Compound	Symmetry	Case	Functional	Remark	Result
fivefold site of FeF3(01-12)	-	reaction Fe* + 3 F* → Fe vacancy + FeF3(g) at a top Fe atom (originally bonded to 5 F), 1.33 nm² cell	HSE06-D3(BJ)//r2SCAN+rVV10	not checked against measurements	energy change on desorption of the etch product 4.42 eV
free-standing (010) slab of polar orthorhombic (Pca21) ZrO2 with 6 cation layers	-	polar axis c, with 2 HF taken up on each face per 27 Å² cell	PBEsol on r2SCAN+rVV10 geometries	not checked against measurements	surface energy σ (mean of both faces, relative to the crystal and free HF at 0 K) -0.8 J/m^2; E_form from bulk monoclinic P21/c and free molecular HF at 0 K -183.9 meV per cation
a-WO3	-	reaction W-O + HBr → W-Br + H-O of one molecule with one W-O bond, at one 1.76 Å bond picked for a low product, with the attacked W bonded to 5 O, and the leaving O to 2 W at an angle of 126° to the bond	PBE0-D3(BJ) on r2SCAN+rVV10 geometries	the same calculation in r2SCAN+rVV10 missed its lab check on reaction energies; a learned potential made the glass; its cells are open ones, with large voids; the search is unsure in glasses with a metal; the molecule splits at another bond first	energy of the product minus that of the free molecule plus the empty glass -1.02 eV
a-CaMgSi2O6	-	reaction Si-O + NH3 → Si-NH2 + H-O of one molecule with one Si-O bond, at one 1.7 Å bond picked for a low transition state, with the attacked Si bonded to 5 O, and the leaving O to 2 Si at an angle of 126° to the bond	r2SCAN+rVV10	not checked against measurements; a learned potential made the glass; other bonds change too; the search is unsure in glasses with a metal	energy of the pre-reaction complex relative to the gas-phase molecule and the bare glass 0.45 eV
Ni	Fm-3m	freestanding NW (wire axis ∥ [110], D = 0.99 nm), 18 atoms per repeat	r2SCAN on rescaled PBEsol geometries	-	maximum magnetic moment per atomic site 0.86 μ_B; minimum atomic magnetic moment m_min (negative when opposite to the largest moment) 0.75 μ_B; net total of the atom-resolved magnetic moments (18-atom cell) 14.54 μ_B
3C-SiC	F-43m	nitrogen interstitial, charge +1, 2 unpaired electrons, no free-carrier scattering, 1e20 defects/cm³	PBEsol (partly with r2SCAN force constants) + T-matrix and Boltzmann transport	the same calculation in r2SCAN missed its lab check on dopants that give free carriers; the defect's scattering is probably a little low; leaves out scattering by the defect's spin or reorientation; from a small supercell, whose images affect the defect strongly	average phonon-defect scattering rate at 2 THz 0.68 ns⁻¹; average phonon-defect scattering rate at 3 THz 6.0 ns⁻¹; average phonon-defect scattering rate at 4 THz 62 ns⁻¹; average phonon-defect scattering rate at 6 THz 87 ns⁻¹; average phonon-defect scattering rate at 8 THz 110 ns⁻¹; average phonon-defect scattering rate at 12 THz 61 ns⁻¹
α-cristobalite SiO2(101) with a single-silanol density of 4.9 nm⁻²	-	band of the Si-O stretch of OH bonded to Si (the lower in wavenumber of 2 such; 3 modes per cell) at the reacting site after the step Ge-O-H* + HfCl4 → Ge-O-HfCl3* + HCl (earlier: GeCl4 binds at O-H and loses Cl as HCl, then H2O replaces the grafted group's Cl with OH, releasing HCl (three times)), 1.6 nm² cell	rev-vdW-DF2	not checked against measurements; the product may have lower forms	infrared band strength per cell for out-of-plane polarisation 170 km/mol
the product complex of the gas-phase ligand exchange RuF5 + SiH(CH3)3 → RuHF4 + SiF(CH3)3	-	quartet	r2SCAN-D4//ωB97X-D3(BJ)	not checked against measurements	enthalpy relative to the separated reactants at 298 K -244.7 kJ/mol
rock-salt MgO	-	magnesium-site tin, net spin 1 μB at charge +1 and 0 μB at charge 0	HISS	one charge is never the lowest (negative U); such values missed their lab check	relaxation energy in charge state +1, from the equilibrium geometry of charge state 0 1.49 eV; HR factor, q = +1, starting at the q = 0 geometry 19; ħΩ (charge +1, +1/0 configuration coordinate) 75 meV; relaxation energy in charge state 0, from the equilibrium geometry of charge state +1 1.54 eV; HR factor, q = 0, starting at the q = +1 geometry 19; ħΩ (charge 0, +1/0 configuration coordinate) 77 meV
inward F diffusion at Cu(111)	-	the most weakly bound atom of an adsorbed layer of 5.9 F atoms/nm² (3 per cell), with the others left on the surface, from its most stable site on the surface to that up to 2.15 Å deep	rev-vdW-DF2	not checked against measurements; a lower route may have been missed; rough, as the saddle is mainly a motion of other atoms; the saddle leads to a state with another adatom moved	change in the energy barrier on including zero-point energy 0 eV; prefactor of the rate constant at 300 °C 2.2e+12 s⁻¹
Ti2AlN	P6_3/mmc	V_N–O complex, O next to 6 Ti, including the vacancy's formation, O taken from H2O with release of H2, removed N referred to the pure element	RPBE on rescaled r2SCAN geometries	not checked against measurements	heat of solution without zero-point correction 1.21 eV; heat of solution with the ZPE correction calculated in r2SCAN 1.00 eV
gas-phase reaction Ta(CH3)3Cl2 + CH3OH → Ta(CH3O)(CH3)2Cl2 + CH4	-	-	transition-state theory with Eckart tunneling on PBE0-D3(BJ)//ωB97X-D3(BJ)	the same calculation in ωB97M-V missed its lab check on rates	log10(k_∞/cm³ molecule⁻¹ s⁻¹) at 100 °C -18.9; log10(k_∞/cm³ molecule⁻¹ s⁻¹) at 200 °C -18.1; log10(k_∞/cm³ molecule⁻¹ s⁻¹) at 300 °C -17.5; log10(k_∞/cm³ molecule⁻¹ s⁻¹) at 400 °C -17.0
Al(CH3)2Cl on Al/Co-terminated CoAl(110) with 6.6 preadsorbed Cl atoms/nm²	-	0.91 nm² cell	rev-vdW-DF2	this method missed its lab check on clean surfaces; an adsorbed state may be short-lived	surface binding energy of the adsorbate, E_b (negative if bound) -0.31 eV
Al,Mo co-doped antipolar orthorhombic Pbca HfO2 with 6.25% Al and 3.12% Mo on the cation sites	-	stress-free, one quasi-random Hf29Al2MoO64 cell	r2SCAN+rVV10	-	volume per cation 32.38 Å³
ZnInGaO4	R3m	Ir on Zn's site, ordered model, charge +3, no free-carrier scattering, 1e20 defects/cm³	HSE06 (partly with r2SCAN force constants) + T-matrix and Boltzmann transport	the same calculation in r2SCAN missed its lab check on dopants that give free carriers; the defect's scattering is probably a little low; the real, disordered material conducts heat much less well	mean inverse phonon lifetime at 0.5 THz from defect-induced force-constant changes alone 0.041 ns⁻¹; mean inverse phonon lifetime at 1 THz from defect-induced force-constant changes alone 0.95 ns⁻¹; mean inverse phonon lifetime at 1.5 THz from defect-induced force-constant changes alone 8.0 ns⁻¹; mean inverse phonon lifetime at 2 THz from defect-induced force-constant changes alone 52 ns⁻¹; mean inverse phonon lifetime at 3 THz from defect-induced force-constant changes alone 81 ns⁻¹; mean inverse phonon lifetime at 4 THz from defect-induced force-constant changes alone 110 ns⁻¹
organosilicate glass (SiCOH) with 25% of the bridging O atoms replaced by CH2 (Si32C16O48H32 supercell)	-	reaction Si-O + CH3OH → Si-OCH3 + H-O of one molecule with one Si-O bond, at one 1.63 Å bond picked for a low transition state, with the attacked Si bonded to 4 O, and the leaving O to 2 Si at an angle of 134° to the bond	transition-state theory on r2SCAN+rVV10	not checked against measurements; the glass is a bond-switching model; no tunnelling or back reaction	log₁₀(k_0/s⁻¹) at 25 °C, with the zero-point term absorbed into the prefactor k_0 13.1; log10 of the reaction rate constant k in s⁻¹ at 400 °C, starting from the molecular precursor state beside the bond 2.0; log10 of the reaction rate per bond in s⁻¹ at 400 °C, in equilibrium with the gas at 1 bar -1.9; log₁₀(k_0/s⁻¹) at 400 °C, with the zero-point term absorbed into the prefactor k_0 12.2; log10 of the reaction rate constant k in s⁻¹ at 900 °C, starting from the molecular precursor state beside the bond 6.1; log10 of the reaction rate per bond in s⁻¹ at 900 °C, in equilibrium with the gas at 1 bar 0.8